Simulation summary

* tetragonal Cu2ZnSiSe4 (P-42m): r²SCAN shear modulus 31 GPa, Young's modulus 81 GPa
* monoclinic Ag7Bi8As9 (Pm): r²SCAN+rVV10 formation energy 0.0 eV/atom
* rhombohedral LuSc(BO3)2 (R-3), neutral vacancy on the O sublattice: r²SCAN change of the net moment by a vacancy 0.00 μB
* tetragonal Ag8Cu8Al15TcS32 (P-4): r²SCAN shear modulus 28 GPa, Young's modulus 75 GPa
* GaCrMo2O8 (Cmm2): r²SCAN+U formation energy -2.1 eV/atom
* triclinic Ba8Pd8O23 (P-1), (011) facet, on: cation: r²SCAN+U adsorption energy of CO on a metal or metalloid ion -0.32 eV, adsorption energy of H2O on a metal or metalloid ion -1.00 eV, adsorption energy of CO on a metal or metalloid ion less that of H2O 0.68 eV
* Mn5As4 (P-43m): r²SCAN magnetic moment 1.4 μB/atom
* hexagonal Ti5Si3C (P63/mcm), (10-10) facet: r²SCAN surface energy 2.1 J/m2
* trigonal Ca4Al2Sb2Se3 (P-3m1), neutral vacancy on the Se sublattice, Se-rich: r²SCAN formation energy 5.2 eV
* orthorhombic KSc3O5 (Cmcm), (130) facet: r²SCAN+rVV10 surface energy 1.0 J/m2
* triclinic Ag2HfI2Cl4 (P-1): r²SCAN+rVV10 volume 28 Å³/atom
* tetragonal ScNiGa5 (P4/mmm): r²SCAN calculated band gap 0.0 eV
* orthorhombic NaSiNS (Pca21): r²SCAN formation energy -1.2 eV/atom
* monoclinic CaV4O8 (Cm): r²SCAN+U magnetic moment 0.0 μB/atom
* full-Heusler ScPd2Sn: r²SCAN density 8.94 g/cm³, cohesive energy 4.76 eV/atom, states at Fermi level 0.424 per eV per atom
* trigonal B4As2O9 (P3): r²SCAN calculated least direct gap 5.60 eV